Computed values

With DFT-HSE06, we obtain for orthorhombic Ra(OH)Br (space group Pnma) a calculated band gap of 5.3 eV.
With r2SCAN+rVV10, we obtain for tetragonal Sr₂AgAu₃Bi₄ (space group P4̄m2) an imaginary part of the interband dielectric function at 3 eV of 15 and an imaginary part of the interband dielectric function at 5 eV of 6.1.
With DFT-r2SCAN, we obtain for orthorhombic Cs₂SrBrCl₃ (space group Immm) a r2SCAN band gap without spin-orbit coupling of 5.44 eV.
With DFT-r2SCAN, we obtain for orthorhombic Zr₄RhAg (space group Cmmm) a ⟨q_Bader⟩(Rh) of -1.82 e and a ⟨q_Bader⟩(Ag) of -1.17 e.